Crystal & Symmetry & Theory & Average distance from the W site to its 6 nearest neighbors [Å] \\
\hline
HfTaW2O8 & C2/m & DFT-r2SCAN & 2.040 \\
WHf2SSe5 & Cm, No. 8 & r2SCAN+D3(BJ) & 2.554 \\
W2Sn3Se10 & C2/m, No. 12 & r2SCAN+rVV10 & 2.552 \\